Simulation summary

cubic Y2O3, F_O-F_O pair, charge -1, spin 1/2, about C1 symmetry, nucleus: Y with 6 O at 2.24 to 2.37 Å, 3.74 Å from the atom with the most spin / DD-PBE0 on HSE06 geometries (remark: hardly checked against measurements for such a metal; the orbital term is left out, and may be large; the isotropic part lacks core polarization) / isotropic ⁸⁹Y hyperfine coupling a: -17.5 MHz / axial ⁸⁹Y hyperfine coupling b (A∥ = a + 2b): -2.68 MHz